First-principles data

Zn6S5Se in Pm, neutral sulfur vacancy (site 4 of 5), simulation box of 24 atoms; HSE; mean outward shift of the defect site's first shell of neighbours: -0.179 Å; largest shift of a host atom: 0.546 Å
Zr3Nb4N7 in Cm, neutral niobium vacancy (site 1 of 4), simulation box of 42 atoms; r²SCAN; mean outward shift of the defect site's first shell of neighbours: 0.010 Å; largest shift of a host atom: 0.407 Å
HfPt6Ga in P4/mmm, neutral Pt vacancy (next to 4 Ga and 8 Pt), 32-atom cell; r²SCAN; mean outward shift of the defect site's first shell of neighbours: -0.056 Å; largest shift of a host atom: 0.098 Å
Ga7PAs6 in R3m, neutral phosphorus-on-arsenic antisite (site 4 of 6), simulation box of 42 atoms; r²SCAN; mean outward shift of the defect site's first shell of neighbours: -0.063 Å; largest shift of a host atom: 0.067 Å
TiNb3C3 in R3m, neutral titanium vacancy, simulation box of 28 atoms; r²SCAN; mean outward shift of the defect site's first shell of neighbours: 0.034 Å; largest shift of a host atom: 0.105 Å
In3Ga3As2Sb4 in Cm, neutral arsenic vacancy (next to 3 Ga and 1 In), simulation box of 36 atoms; r²SCAN; mean outward shift of the defect site's first shell of neighbours: -0.282 Å; largest shift of a host atom: 1.761 Å
Au8Ge in I4/mmm, neutral germanium-on-gold antisite (next to 10 Au and 2 Ge), simulation box of 27 atoms; r²SCAN; mean outward shift of the defect site's first shell of neighbours: 0.014 Å; largest shift of a host atom: 0.300 Å
NbVC in C2/m, neutral carbon vacancy (next to 4 Nb and 2 V), simulation box of 36 atoms; r²SCAN; mean outward shift of the defect site's first shell of neighbours: 0.042 Å; largest shift of a host atom: 0.127 Å
SnSi5 in Cmc2_1, neutral silicon-on-tin antisite, simulation box of 36 atoms; r²SCAN; mean outward shift of the defect site's first shell of neighbours: -0.170 Å; largest shift of a host atom: 0.219 Å
Pb7SeTe6 in I4/mmm, neutral tellurium vacancy (site 3 of 3), simulation box of 28 atoms; r²SCAN; mean outward shift of the defect site's first shell of neighbours: -0.080 Å; largest shift of a host atom: 0.692 Å
Mg4Bi3 in I-43d, neutral bismuth-on-magnesium antisite, simulation box of 28 atoms; r²SCAN; mean outward shift of the defect site's first shell of neighbours: 0.084 Å; largest shift of a host atom: 0.167 Å
Hf2ZrRhAu2Al3 in Amm2, neutral Hf-on-Au antisite, 36-atom cell; r²SCAN; mean outward shift of the defect site's first shell of neighbours: 0.052 Å; largest shift of a host atom: 0.203 Å
NbW5Mo2 in C2/m, neutral niobium-on-tungsten antisite (next to 2 Nb and 6 W), simulation box of 24 atoms; r²SCAN; mean outward shift of the defect site's first shell of neighbours: 0.016 Å; largest shift of a host atom: 0.020 Å
PtSbS in P213, neutral Sb vacancy, 24-atom cell; r²SCAN; mean outward shift of the defect site's first shell of neighbours: 0.076 Å; largest shift of a host atom: 0.094 Å
Sc4GeS2 in P21/m, neutral Sc vacancy (next to 2 Ge, 3 S and 1 Sc), 28-atom cell; r²SCAN; mean outward shift of the defect site's first shell of neighbours: 0.008 Å; largest shift of a host atom: 0.241 Å
ScMnCo2C in P2/m, neutral Co vacancy, 30-atom cell; GGA-PBEsol; mean outward shift of the defect site's first shell of neighbours: -0.153 Å; largest shift of a host atom: 0.203 Å